Computed values

Crystal; System; Theory; Remark; Only stable charge state [e]
zinc blende GaAs; In at the Ga position neighboring Be at the Ga position; HSE06 hybrid DFT; shallow levels aren't counted; -1
wurtzite GaN; H interstitial neighboring Mg at the Ga position; HSE06 hybrid DFT; shallow levels aren't counted; 0